Simulation summary

When C49-TiSi2(021)/Si(110):La_Ti, interface site (0.6×10¹⁴ per cm²) is calculated with r2SCAN (remark: an idealized interface; this method failed its lab check), the dopant-induced shift of the electron Schottky barrier is -0.02 eV. We ran HSE06 on aluminum contact on silicon, Al(001)/Si(001), with arsenic replacing silicon at the interface (1.69×10¹⁴ per cm²) (remark: a lone dopant may differ; an idealized interface; the same calculation in r2SCAN failed its lab check) and found that its dopant-induced shift of the electron Schottky barrier is -0.14 eV. When Cl interstitial at the NiSi/Si interface with NiSi(001) ∥ Si(001) (0.56×10¹⁴ per cm²) is calculated with r2SCAN (remark: another sort of site lies lower; an idealized interface; this method failed its lab check), the dopant-induced shift of the electron Schottky barrier is -0.06 eV. We ran r2SCAN on interstitial F at the TiN(111)/4H-SiC(0001) interface (3.05×10¹⁴ per cm²) (remark: an idealized interface; this method failed its lab check on Si and Ge) and found that its dopant-induced shift of the electron Schottky barrier is 0.47 eV.